Calculated properties

Crystal & Space group & System & Functional & Remark & Result \\
\hline
Y4AsTe3 & Cmmm & - & r2SCAN & - & electronic DOS in a window of about ±0.4 eV centered on the Fermi energy 0.433 states/eV per atom \\
AgCuIn4 & Fmmm & neutral V_{Cu}, 24-atom supercell, referenced to the pure elements & PBEsol & - & formation energy 0.36 eV \\
Cr2Rh2C & R-3m & (10-11) slab, thickness t = 9.3 Å & r2SCAN & doubtful & surface energy σ 2.04 J/m2 \\
ScNi2 & Fd-3m & Hf substituting for Sc, 1 in 8 & vdW-DF2 & doubtful: it includes the strain energy of another functional's geometry & energy of substitution 0.26 eV \\
theta-tantalum nitride & P-6m2 & Nb_{Ta}, x_Nb = 5.56% & vdW-DF & - & electronic DOS in a window of about ±0.4 eV centered on the Fermi energy 0.056 states/eV per atom \\
Y3C & - & (11-20)-oriented slab, ≈7 Å thick, Y → Lu substitution at the outermost Y sites & SG4 & - & electronic DOS in a window of about ±0.2 eV centered on the Fermi energy 0.946 states/eV per atom \\
Ca2CuN2 & I4/mmm & neutral N_{Cu}, 25-atom supercell & r2SCAN & - & mean radial shift ⟨Δr⟩ of the defect's first neighbours (negative if inward) -0.616 Å; largest atomic shift in the host crystal 0.616 Å \\
ZrFeNiSi2 & I-4m2 & (1 0 0) slab, thickness t = 3.7 Å & PBEsol & - & surface energy σ 2.45 J/m2 \\
Zn3S2Te & P3m1 & Se_{Te}, on 1 of 4 sublattice sites & r2SCAN & - & unit cell dimension a 3.960 Å; lattice constant c 9.702 Å; average bond length at the dopant site (4 nearest neighbors) 2.435 Å; ΔV_atom/V_atom -2.107 % \\
Cd6Te5Se & Cm & - & PET-OMat-S (machine-learned potential) & - & θ_D from elastic constants 158.2 K \\
V2Mo & I4/mmm & - & HSE06 & - & calculated bandgap energy 0.00 eV \\
AuAlS2 & P2/c & (1 1 0) slab, thickness t = 15.7 Å & optPBE-vdW & doubtful: it includes the strain energy of another functional's geometry & surface energy σ 0.68 J/m2 \\
BiSb3Te6 & Imm2 & - & r2SCAN+SOC & - & electronic DOS in a window of about ±0.2 eV centered on the Fermi energy 0.598 states/eV per atom \\
ZrNiSi & I4/mmm & (100) surface, 11.1 Å film & r2SCAN & - & WF 3.98 eV \\
Zr2NbAu & P4/mmm & (1 1 0) slab, thickness t = 7.3 Å & PBEsol & - & WF 4.16 eV \\
ZrAuGa2 & P4/mmm & - & rev-vdW-DF2 & - & electronic DOS in a window of about ±0.4 eV centered on the Fermi energy 0.385 states/eV per atom \\
Ba2ZnAl2 & Immm & (0 1 0) slab, thickness t = 6.8 Å & EV93 & doubtful & electronic DOS in a window of about ±0.2 eV centered on the Fermi energy 0.927 states/eV per atom \\
NbPtSi & Pnma & (0 1 0) slab, thickness t = 9.5 Å & r2SCAN & - & mean nearest-neighbor separation 2.478 Å; film thickness measured between the outermost atomic centers 7.923 Å; minimum interatomic distance 2.361 Å \\
CaMgBi & I4/mmm & (1 0 0) slab, thickness t = 6.8 Å & r2SCAN+SOC & - & calculated bandgap energy 0.00 eV \\
W2GaSi3 & P4mm & neutral W_{Ga}, 24-atom supercell & vdW-DF3-opt1 & - & electronic DOS in a window of about ±0.4 eV centered on the Fermi energy 0.241 states/eV per atom \\
Al2SiTe & I-42d & - & r2SCAN & doubtful & electron band mass 0.34 m_0 \\
Mg7Zn2Al2 & C2/m & - & PBEsol & - & electronic DOS in a window of about ±0.4 eV centered on the Fermi energy 0.383 states/eV per atom; Voigt–Reuss–Hill shear modulus 20.33 GPa; isotropic Young's modulus in the Voigt–Reuss–Hill (VRH) scheme 53.53 GPa; Poisson's ratio (Voigt–Reuss–Hill average) 0.317; longitudinal sound velocity v_l (polycrystalline) 5.264 km/s; v_t (polycrystal) 2.726 km/s \\
Y3Zn2Si4 & C2/m & (0 1 0) slab, thickness t = 8.1 Å & PBEsol & - & calculated bandgap energy 0.00 eV \\
ordered Ba0.5Sr0.5Zn & R3m & neutral V_{Ba}, 28-atom supercell, referenced to the pure elements & PBEsol & - & formation energy 1.65 eV \\